First-principles data

According to DFT-PBE, the (112̄0) ZrNbN₂ surface (space group P6̄m2) (film thickness 4.6 Å) has an avg. NN distance r_NN of 2.047 Å, a film thickness (nucleus to nucleus) of 3.008 Å and a min. internuclear distance of 1.981 Å.
According to HSE06@PBE, rhombohedral sodium niobium oxide (space group R3c) has a calculated energy gap of 4.6 eV. Experimentally, NaNbO3 (perovskite, Pbcm) has a band gap of 3.3 eV.
At the DFT (LDA) level, a neutral Se-on-Te antisite defect (site 1 of 3) in ordered Sb₂Se₀.₅Te₂.₅ (space group P1̄) (supercell of 30 atoms) shows a calculated occupied-unoccupied gap of 0.061 eV.
According to DFT-r2SCAN, V₂MnFe (space group P4/mmm) (remark: doubtful) has an average volume per atom of 13 Å³ per atom.
According to HSE06@PBE, the (1 0 0) ordered Hf₀.₅Zr₀.₅O₂ surface (space group Pmmn) (film thickness 5.4 Å) has an IP of 5.8 eV.
According to DFT-PBE, the (0 0 1) TaAsP surface (space group P2/m) (film thickness 20.0 Å) has a surface formation energy of 2.1 J m-2.
According to DFT-PBE, Fe4Pt2NiPdB4 (space group Amm2) has a calculated energy gap of 0.0 eV.
According to vdW-DF-cx, the (010) surface of TiSiO4 (space group Cmmm) (12.6 Å film) has a calculated energy gap of 1.1 eV.